Computed values

Q: What does detailed balance with unit sticking on rev-vdW-DF2 give for the SiBr3Cl–MoSi2(110) adsorption system (tetragonal substrate, molybdenum/silicon surface termination) (remark: this method missed its lab check on binding energies)?
A: The base-10 logarithm of the desorption rate constant in s⁻¹ at 200 °C is -8.9, the base-10 logarithm of the desorption rate constant in s⁻¹ at 300 °C is -4.5 and the base-10 logarithm of the desorption rate constant in s⁻¹ at 400 °C is -1.4.

Task: estimate the detailed balance with unit sticking on rev-vdW-DF2 result for CO* on Mo(321) (remark: this method missed its lab check on binding energies).
Answer: base-10 logarithm of the desorption rate constant in s⁻¹ at 200 °C -7.3, base-10 logarithm of the desorption rate constant in s⁻¹ at 300 °C -3.2 and base-10 logarithm of the desorption rate constant in s⁻¹ at 400 °C -0.4

Task: estimate the detailed balance with unit sticking on RPBE//rev-vdW-DF2 result for Ru(10-15) slab with adsorbed cyclo[C(CH(CH3)2)CH2CH2C(CH3)CHCH] (remark: the same calculation in rev-vdW-DF2 missed its lab check on binding energies).
Answer: base-10 logarithm of the desorption rate constant in s⁻¹ at 200 °C 7.4, base-10 logarithm of the desorption rate constant in s⁻¹ at 300 °C 9.5 and base-10 logarithm of the desorption rate constant in s⁻¹ at 400 °C 10.9

Q: What does detailed balance with unit sticking on optB88-vdW//rev-vdW-DF2 give for CH3I* on W(110) (remark: the same calculation in rev-vdW-DF2 missed its lab check on binding energies)?
A: The base-10 logarithm of the desorption rate constant in s⁻¹ at 200 °C is 3.1, the base-10 logarithm of the desorption rate constant in s⁻¹ at 300 °C is 5.2 and the base-10 logarithm of the desorption rate constant in s⁻¹ at 400 °C is 6.6.

Q: What does detailed balance with unit sticking on r²SCAN+rVV10//rev-vdW-DF2 give for CO* on Rh(211) (remark: the same calculation in rev-vdW-DF2 missed its lab check on binding energies; the slab's lower magnetic state isn't used)?
A: The base-10 logarithm of the desorption rate constant in s⁻¹ at 200 °C is -8.8, the base-10 logarithm of the desorption rate constant in s⁻¹ at 300 °C is -4.5 and the base-10 logarithm of the desorption rate constant in s⁻¹ at 400 °C is -1.6.

Q: What does detailed balance with unit sticking on RPBE//rev-vdW-DF2 give for Hhfac adsorbed on Ir(211) (Hhfac: hexafluoroacetylacetone (enol)) (remark: the same calculation in rev-vdW-DF2 missed its lab check on binding energies)?
A: The base-10 logarithm of the desorption rate constant in s⁻¹ at 200 °C is 11.4, the base-10 logarithm of the desorption rate constant in s⁻¹ at 300 °C is 12.7 and the base-10 logarithm of the desorption rate constant in s⁻¹ at 400 °C is 13.6.